Simulation summary

According to HSE06, a (010)-oriented SnGeSi surface [Cm] (6.3 Å thick hydrogen-passivated film) has a CBM depth below vacuum of 3.11 eV. At the r2SCAN+D4 level, a (100)-oriented In₃P₂As surface [Imm2] (6.3 Å thick) shows a CBM depth below vacuum of 4.46 eV. At the PBEsol level, a (010)-oriented InAlN₂ surface [Pmc2₁] (11.5 Å thick) shows a CBM depth below vacuum of 4.23 eV. At the r2SCAN+D3(BJ)-ATM level, an atomically thin sheet of 2H-stannic sulfide (layer count 3) shows a CBM depth below vacuum of 5.16 eV. Experimentally, SnS2 (P-3m1) has an electron affinity of 4.16 eV (single crystal, 300 K, slight surface contamination, possible band bending, XPS and IPES).